With GLLB-SC, we obtain for the lead tin sulfide PbSnS2 (space group #11) (remark: doubtful: the cells may differ in a second way, such as a distortion that only some of them made, so their differences needn't come from the stated change) an electron effective mass m* of 0.24 mₑ.
With r2SCAN meta-GGA, we obtain for the yttrium bismuth gallium oxide YBiGa2O6 (space group #146) an electron effective mass m* of 0.64 mₑ.
With DFT (PBE), we obtain for ordered Ta0.75Nb0.25AsO5 (space group #6) (remark: doubtful) an electron effective mass m* of 0.87 mₑ.
Calculations on an ultrathin sheet of ordered InSe0.5S0.5 (space group #156) (4-layer) with GLLB-SC yield an electron effective mass m* of 0.20 mₑ.
Calculations on a sheet of Mo3SeS2Te3 with rSCAN yield an electron effective mass m* of 0.60 mₑ.
Calculations on Cs2PbGeI6 (space group P4/m) with DFT (PBE) yield an electron effective mass m* of 0.18 mₑ.
Calculations on beta-ZrNCl with r²SCAN+D3(BJ) yield an electron effective mass m* of 0.81 mₑ.
With DFT (PBEsol), we obtain for ordered GaAlSe2.5S0.5 (space group #8) an electron effective mass m* of 0.19 mₑ.
Calculations on a sheet of SnSb2Te4 (space group R-3m) (2 layers) with rev-vdW-DF2 yield an electron effective mass m* of 0.09 mₑ.
Calculations on MgSn4GeO6 (space group #25) with r2SCAN meta-GGA yield an electron effective mass m* of 0.41 mₑ.
With DFT (PBEsol), we obtain for ordered Ba0.75Sr0.25SnO3 (space group #111) an electron effective mass m* of 0.26 mₑ.
With DFT-LDA, we obtain for a sheet of Mo2S3Se (space group Pm) (1 layer) an electron effective mass m* of 0.53 mₑ.